Formula; Space group; System; Method; AIMD crystal volume at 1200 K [A^3/atom]
cubic Sc6WN8; Fm-3m; temperature: 1200, phases: crystal; r2SCAN meta-GGA; 12.30